First-principles data

Formula, Space group, Case, Method, Remark, Result, measured
monoclinic Dy2O3, C2/m, -, DFT-PBEsol, 4f moments left out, magnetic moment 0.0 μB/atom, -
NiTe2 (nickel ditelluride), Pa-3, -, r2SCAN+rVV10, -, magnetic moment 0.0 μB/atom, -
La2BrCl2, C2/m, -, HSEsol, -, calculated least direct gap 0.84 eV; density 4.57 g/cm³; energy above competing phases 28 meV/atom, -
MoCrC2, P-6m2, -, DFT-PBE, -, magnetic moment 0.0 μB/atom, -
TlAsF6 (thallium hexafluoroarsenate), R-3m, -, DFT-r2SCAN, -, magnetic moment 0.0 μB/atom, -
TaHg3F6, P-31m, -, r2SCAN+rVV10, -, magnetic moment 0.0 μB/atom, -
Fe2O3 (ferric oxide), P-1, -, r2SCAN+U, -, magnetic moment 0.0 μB/atom, "Fe2O3 (γ (maghemite), cubic): saturation moment per atom = 0.48 μB"
CuCrO4 (copper(II) chromate), I-4, element: Li, DFT-r2SCAN, -, mean binding energy of Li in the voids 3.49 eV per atom; mean voltage on filling with Li 3.49 V; swelling on filling with Li 15.6 %; energy above rivals once filled with Li 67 meV per atom; mean voltage of filling it with Li 3.49 V, -
NbKS2, P63/mmc, -, HSE06+D3, -, formation energy -1.5 eV/atom, -
ScNiSi2, Cmcm, -, DFT-r2SCAN, -, bulk modulus 142 GPa, -
TiSi, P4/mmm, -, DFT-r2SCAN, -, magnetic moment 0.0 μB/atom, -
Mn5Na6S8, C2, -, "a learned potential, which relaxed it where DFT didn't", -, "volume, as a learned potential alone relaxes it 23.56 Å³ per atom; formation energy, as a learned potential alone relaxes it -1.168 eV per atom; energy above rivals, as a learned potential alone relaxes it 64 meV per atom", -